| formula | case | theory | remark | XPS chemical shift of Ru 3d5/2 from the substrate component [eV] | initial-state term of ΔE_B(Ru 3d5/2) relative to the substrate line [eV] | relaxation contribution to the Ru 3d5/2 chemical shift with respect to the substrate peak [eV] |
|---|---|---|---|---|---|---|
| bare (110) face of RuAl | surface Ru atom (bonded to 6 Al and 4 Ru, and to N of the adsorbate; 0.1 Å above the adsorbate-free surface's top heavy atom) beside intact adsorbed NH3, at a coverage of 1.00/nm² | r2SCAN ΔSCF on r2SCAN+rVV10 geometries | its lab check passed, but had no case like this | 0.22 | 0.35 | -0.13 |